DFT results

* Cs2GeSe4 (C2/m): r²SCAN high-frequency dielectric constant ε_∞ (r2SCAN) 4.26
* CsBSe2 (C2/c): r2SCAN+rVV10 atomic volume 28 A^3/atom
* LuCdIn (P-62m): r²SCAN formation energy per atom -0.4 eV per atom
* Nb2AlB3 (P6/mmm), wavelength: 633, thickness: 10: r²SCAN minimum plasma frequency over polarization directions 5.37 eV, reflectivity R(λ = 633 nm) 55 %, Q_LSP (−ε′/ε″) at 633 nm 0.24, CIE 1976 lightness (L*) 76, a* value 1, colour coordinate b* 8